* Sr2ScGaSe5 (Cmc21): r²SCAN and r²SCAN+rVV10 ε∞ 6.36, ionic dielectric constant 7.78, refractive index 2.52, birefringence Δn 0.134, reflectivity below the band gap 0.187, electronic polarizability αe 35.2 Å³ per formula unit
* Ba3B2S6 (C2/c): r²SCAN+rVV10 and r²SCAN ν of the strongest IR band 846 cm-1, IR intensity of the most intense mode 978 km/mol, total infrared intensity 4179 km/mol, highest infrared-active longitudinal optical mode frequency 873 cm-1
* BaAuGa (P213): DFT (r2SCAN) resistivity ρ at 300 K 59.0 micro-ohm cm
* LaNiO2(O2) (P-1), at 300 K: r²SCAN+U upper cut-off frequency enclosing 50% of the integrated spectral thermal conductivity κ(ω) for 100 nm grains 88 cm-1, upper cut-off frequency enclosing 90% of the integrated spectral thermal conductivity κ(ω) for 100 nm grains 276 cm-1